Pt in Fm-3m, Cl trapped at a vacancy, vacancies in equilibrium, under 1 bar of Cl2, if no compound forms by PBEsol on rescaled r2SCAN geometries (remark: not checked against measurements; run without spin, though r2SCAN would give the crystal moments) → log10 of the chlorine solubility (atoms per host atom) at 100 °C -38.6, log10 of the chlorine solubility (atoms per host atom) at 400 °C -22.9, log10 of the chlorine solubility (atoms per host atom) at 800 °C -15.5
iPrOH adsorbed on bare AlN(10-10), coverage 1.08 per nm², intact by RPBE-D3//r2SCAN+rVV10 (remark: not checked against measurements; at best metastable, as a reacted form is lower in r2SCAN+rVV10) → E_ads (negative for stable adsorption) -1.56 eV
diamond cubic silicon, Ge substitutional (Ge_Si), neutral charge state by HSE06 → on-site IFC of Ge (isotropic) 13.6 eV/Å²
clean (0001) facet of Ru, reaction Ru(EtCp)2 → C14H17Ru* + H* (by C-H scission; Ru(EtCp)2 = bis(ethylcyclopentadienyl)ruthenium) at a full inhibitor layer of (dimethylamino)trimethylsilane (bound by SiMe3(NMe2) → SiC5H14N* + ½ H2; 1.9 per nm²), less one molecule per cell,, lateral cell area 1.57 nm², under 10 Pa of gas by transition-state theory on r2SCAN+rVV10 (remark: not checked against measurements; an unconfirmed saddle; assumes that the H is carried off; with estimated vibrations) → log10 of the net rate per site in s⁻¹ at 150 °C, ignoring competing reactions 4.2, log10 of the net rate per site in s⁻¹ at 250 °C, ignoring competing reactions 4.1, log10 of the net rate per site in s⁻¹ at 350 °C, ignoring competing reactions 4.1
F⁻-induced Si–O bond scission in the SiO2 model cluster Si(OSiH3)2F-OSiH3 in water, 1 M etchant, 3 more waters treated explicitly, associative channel, distinct from the lowest-lying path found by DLPNO-CCSD(T)/CBS//B3LYP-D4 plus ωB97M-V/SMD solvation (remark: this method missed its lab check) → Gibbs energy of activation at 25 °C taken as the largest increase from the reactants or any preceding minimum 102.1 kJ mol⁻¹
gaseous MoCl3(OiPr), name: trichloro(isopropoxo)molybdenum by ωB97M-V//ωB97X-D3(BJ) → Mo 4d character of the excess-electron orbital in the relaxed anion 68 %, Cl 3p character of the excess-electron orbital in the relaxed anion 21 %, O 2p character of the excess-electron orbital in the relaxed anion 5 %, residual weight of the relaxed anion's extra-electron orbital after projecting out the occupied free-atom shells 4 %, RMS radius of the excess-electron orbital in the relaxed anion 1.6 angstrom
MoOCl3 adsorbate on a Mo/Si-terminated (110) slab of tetragonal MoSi2 by r2SCAN+rVV10//rev-vdW-DF2 (remark: the same calculation in rev-vdW-DF2 missed its lab check on binding energies) → harmonic free energy of adsorption at 10 Pa and 200 °C -3.12 eV, harmonic free energy of adsorption at 10 Pa and 300 °C -2.81 eV, harmonic free energy of adsorption at 10 Pa and 400 °C -2.50 eV
LiPd2Sn in Fm-3m by RPBE (remark: not checked against measurements; the lattice has imaginary phonons at 295 K in one or more functionals) → electron-phonon coupling parameter 0.435, transport lambda from the Eliashberg transport spectral function, 2∫α²_trF(ω)/ω dω 0.489, ω_log 8.40 meV
O vacancy decorated with 2 F atoms near the (001) interface of monoclinic HfO2 on amorphous SiO2, d = 0.2 Å from interface 1 into m-HfO2 by r2SCAN (remark: one site in one model; shallow levels aren't counted; includes a wider rearrangement of the stack) → stable charge q for E_F at the VBM of monoclinic HfO2 0.00 e, stable charge state at E_F = E_CBM of monoclinic HfO2 -2 e
Mg2Pb (magnesium plumbide) in Pnma, structure optimized with r2SCAN, axes chosen so that c > a > b by PBEsol + Boltzmann transport with a constant relaxation time (remark: the same calculation in r2SCAN missed its lab check on Hall coefficients for a constant mean free path; a component's sign depends on the scattering that is assumed) → normal Hall coefficient at 295 K (low field along a, negative for n-type conduction) -4.22 ×10⁻¹⁰ m³/C, low-field ordinary Hall constant at 295 K for a field applied along the b direction (positive if hole-like) -14.0 ×10⁻¹⁰ m³/C, initial slope dρ_H/dB of the ordinary Hall resistivity at 295 K for B ∥ c (negative if electron-like) -6.09 ×10⁻¹⁰ m³/C, direction-averaged ordinary low-field Hall coefficient R_H at 295 K (negative for electrons) -8.12 ×10⁻¹⁰ m³/C
Cu (copper) in Fm-3m, unsupported 1.39-nm-thick nanosheet with (110) faces, made, 11-layer slab at 300 K, current in the [1-10] direction by RPBE on rescaled r2SCAN geometries (remark: not checked against measurements) → Sharvin conductance per unit width with E_F shifted by -0.2 eV 20.6 G₀/nm, Sharvin conductance per unit width with E_F shifted by -0.1 eV 20.6 G₀/nm, Sharvin conductance per unit width with E_F shifted by +0.1 eV 20.9 G₀/nm, Sharvin conductance per unit width with E_F shifted by +0.2 eV 21.5 G₀/nm
the asymmetric 55.9° tilt grain boundary about [110], (-1 1 11)/(-7 7 5) in CsCl-type NiAl by r2SCAN + Landauer transport (remark: this method missed its lab check on pure metals' clean boundaries; a form of nearly equal energy has another resistance) → Sharvin-corrected specific resistance 0.769 fΩ m², mean electron reflection probability for incidence from the (-1 1 11) grain 41.7 %, mean electron reflection probability for incidence from the (-7 7 5) grain 46.5 %, Landauer–Büttiker conductance per unit area 0.5735 ×10¹⁵ S/m²